Simulation summary

Formula, Space group, System, Theory, Remark, E_form [eV atom⁻¹]
In2CuCo, P4/mmm, -, SevenNet-0 (machine-learned potential), not the ground state; doubtful: it relaxed to a cell whose proportions differ from the given one's by over 8%, 0.1
SnCu2Bi, Pmmn, -, DFT (PBEsol), -, 0.2
Mg3GeO4, Cmmm, -, MACE-MPA-0 (machine-learned potential), -, -2.2
SnCdLa2, Amm2, -, DFT (r2SCAN), doubtful: it includes the strain energy of another functional's geometry, -0.6
ScYB2N4, P4/mmm, -, PET-OMAD-S (machine-learned potential), -, 0.0
LaSn2, Cmce, -, PBE+D3(BJ), -, -0.6
Cu7Ag2NiPd2, Pmm2, -, r2SCAN+rVV10, -, 0.0
Si3TiO8, Cmmm, -, RPBE, -, -1.8
MoNbTa2C4, C2/m, -, revPBE, doubtful: it includes the strain energy of another functional's geometry, -0.5
TiMoN2, P-3m1, P-3m1 order with 62% unlike pairs, DFT (r2SCAN), doubtful: it includes the strain energy of another functional's geometry, -1.1
InB5N6, P-6m2, -, PET-OMat-S (machine-learned potential), doubtful: it includes the strain energy of another functional's geometry, 0.4
scheelite-type VLuO4, I41/a, -, DFT (PBE), doubtful: it includes the strain energy of another functional's geometry, -2.9
ScInZn3O6, R3m, -, DFT (r2SCAN), -, -2.1
PbSiAs2, R3m, -, DFT (LDA), -, 0.1
CrCoKF6, C2/c, -, PBE+U, -, -2.9
B1 GeC, -, -, DFT (r2SCAN), -, 1.3